Computed values

- α-SnSe (space group Pnma): a fit to the RPA's screening (on r²SCAN's bands) inverse screening length μ 1.19 Å⁻¹
- CaSrCs2Br6 (space group No. 87): r²SCAN+rVV10 ρ 3.83 g/cm3, E_coh per atom 3.73 eV atom⁻¹